DFT-r2SCAN run on SrS3, thin (100)-oriented layer, approximately 13 Å thick, with Se on the outermost S sites finished: calculated direct band gap = 1.623 eV